Computed values

formula; symmetry; case; functional; remark; result
Ir3S2; R32; -; OFR2; -; density of states within about 0.4 eV of the Fermi energy 0.706 states/eV per atom
Pd5InGe; P4/mmm; -; GGA-PBEsol; -; density of states within about 0.4 eV of the Fermi energy 0.415 states/eV per atom
Ni6InSn; P-6m2; neutral C interstitial, 24-atom cell; vdW-DF2; -; density of states within about 0.4 eV of the Fermi energy 0.699 states/eV per atom
SnGeIn4Se8; R3m; neutral antisite In on the Se sublattice (InSe) (next to 1 Ge and 3 In), 28-atom host supercell; EV93; -; density of states within about 0.4 eV of the Fermi energy 0.252 states/eV per atom
cubic inverse perovskite Ba3SnN; -; Ga atom occupying a Sn lattice site (GaSn), substituted fraction x = 1/8; GGA-PBEsol; -; density of states within about 0.4 eV of the Fermi energy 1.079 states/eV per atom
MnCoGe; P63/mmc; Ni atom occupying a Ge lattice site (NiGe), substituted fraction x = 1/12; r²SCAN; -; "density of states within about 0.4 eV of the Fermi energy 0.528 states/eV per atom; spin polarisation near the Fermi level -14.00 %; total spin magnetic moment of the cell 52.81 μ_B; maximum local spin moment 3.651 μ_B"
Pd7Cu3; C2/m; neutral H interstitial, 30-atom cell; HISS; -; density of states within about 0.4 eV of the Fermi energy 0.522 states/eV per atom
SrMgZnGa2; I-4m2; Ge atom occupying a Ga lattice site (GeGa), substituted fraction x = 1/10; HISS; -; density of states within about 0.4 eV of the Fermi energy 0.314 states/eV per atom
HfTiV2Ge2; Cmcm; -; GGA-PBEsol; -; density of states within about 0.4 eV of the Fermi energy 0.629 states/eV per atom
Pt2GeSi2; P-1; neutral vacant Si site (VSi) (4-fold site), 30-atom host supercell; GGA-PBEsol; -; density of states within about 0.4 eV of the Fermi energy 0.331 states/eV per atom
Ca2RuIr3Si4; P-4m2; Pd atom occupying a Ru lattice site (PdRu), substituted fraction x = 1/4; GGA-PBEsol; -; density of states within about 0.4 eV of the Fermi energy 0.459 states/eV per atom
Zr6CuSb2; P-62m; In atom occupying a Sb lattice site (InSb), 25% In doping; GGA-PBEsol; -; density of states within about 0.4 eV of the Fermi energy 0.976 states/eV per atom
Pt2Sn3; P63/mmc; Ag atom occupying a Sn lattice site (AgSn) (10-fold site), 16.7% Ag doping; HISS; -; density of states within about 0.4 eV of the Fermi energy 0.256 states/eV per atom
Pt3Cu4Al; R3m; Mn atom occupying a Cu lattice site (MnCu) (site 4 of 4), 6.25% Mn doping; GGA-PBEsol; -; "density of states within about 0.4 eV of the Fermi energy 0.559 states/eV per atom; spin polarisation near the Fermi level 0.88 %; total spin magnetic moment of the cell 4.386 μ_B; maximum local spin moment 3.664 μ_B"
YPdGe2; C2/m; Au atom occupying a Pd lattice site (AuPd), substituted fraction x = 1/8; r2SCAN+rVV10; doubtful: the cells may differ in a second way, such as a distortion that only some of them made, so their differences needn't come from the stated change; density of states within about 0.4 eV of the Fermi energy 0.309 states/eV per atom
Cu3SiTe4; I-42m; neutral vacant Si site (VSi), 32-atom host supercell; r²SCAN; -; density of states within about 0.4 eV of the Fermi energy 0.535 states/eV per atom
Sc3Hf4Zr4; P-1; neutral vacant Hf site (VHf) (next to 6 Hf, 1 Sc and 5 Zr), 44-atom host supercell; HSE; -; density of states within about 0.4 eV of the Fermi energy 0.984 states/eV per atom
Zr4NiCu; P4/mcc; neutral vacant Cu site (VCu), 24-atom host supercell; GGA-PBEsol; -; density of states within about 0.4 eV of the Fermi energy 1.153 states/eV per atom
Hf3Ni4Ge2Si2; C2/m; Ga atom occupying a Si lattice site (GaSi), substituted fraction x = 1/6; r²SCAN; -; density of states within about 0.4 eV of the Fermi energy 0.359 states/eV per atom
TiCoNiCu; Pmmm; Au atom occupying a Cu lattice site (AuCu), substituted fraction x = 1/8; GGA-PBEsol; -; density of states within about 0.4 eV of the Fermi energy 0.463 states/eV per atom
Mn2CoO6; -; sheet; r²SCAN; not the ground state; "density of states within about 0.4 eV of the Fermi energy 0.076 states/eV per atom; spin polarisation near the Fermi level -35.36 %; maximum local spin moment 2.691 μ_B"
Ti7WC6N2; Pm; Mo atom occupying a Ti lattice site (MoTi) (site 1 of 7), substituted fraction x = 1/14; r2SCAN+rVV10; -; density of states within about 0.4 eV of the Fermi energy 0.323 states/eV per atom
Sc3Ta2NbC6; C2/m; -; r2SCAN+SOC; -; density of states within about 0.4 eV of the Fermi energy 0.139 states/eV per atom
LaIrAl; P-62m; Ga substituting for Al, 16.7% Ga; GGA-PBEsol; -; density of states within about 0.4 eV of the Fermi energy 0.685 states/eV per atom